{"formula": "InGa2Al3P2N4", "sg": "Cm, No. 8", "xc": "DFT (PBEsol)", "energy of mixing ΔE_mix (reference states: InGa2Al3P6 and InGa2Al3N6, both in space group P1) [meV atom⁻¹]": 249.7}